DFT results

O vacancy near the interface of SiO2 on the (0001) and (000-1) faces of 4H-SiC, 2.6 Å into the amorphous SiO2 from interface 1, the Si face, (0001), of 4H-SiC against SiO2, at a site bonded to 2 Si
functional: TASK
remark: one site in one model; not converged with the cell's size; the same calculation in HSE06 missed its lab check
(+2/0) charge transition level above the VBM of 4H-SiC: 0.22 eV